DFT results

crystal	case	functional	remark	result
bare Co(0001)	surface Co atom (bonded to 9 Co, and to Cl of the adsorbate; 0.1 Å above the adsorbate-free surface's top heavy atom; one of 2 alike) beside intact adsorbed MoO2Cl2, coverage 1.19 per nm²	r²SCAN on r²SCAN+rVV10 geometries	partly dissociated, with a bond stretched by over 18%; at best metastable, as a reacted form is lower	ground-state Bader charge of Co 0.11 e; net Bader charge of the core-ionized cobalt atom, core-hole charge included 0.00 e; ground-state local spin moment of Co 1.84 Bohr magnetons; spin moment on the cobalt atom in the core-hole final state 0.51 Bohr magnetons
adsorbate-free CoSi₂(111) cut to expose an intact Si-Co-Si sandwich layer	surface Co atom (bonded to 7 Si, and to Si of the adsorbate; 0.5 Å below the adsorbate-free surface's top heavy atom) beside reacted SiH2(NHtBu)2 (split into C8H21N2Si (on Co and Si) and H (on Co and Si)), coverage 0.91 per nm²	r²SCAN on r²SCAN+rVV10 geometries	other products may be lower	ground-state Bader charge of Co -1.20 e; net Bader charge of the core-ionized cobalt atom, core-hole charge included -0.89 e